DFT results

1. gaseous YI2(OH), name: hydroxodiiodoyttrium: ωB97X-D3(BJ) Y–I interatomic distance (central atom to ligand) 2.790 Å, R_Y–O 1.977 Å, I–Y–I angle 123 degrees, θ_I-Y-O 118 degrees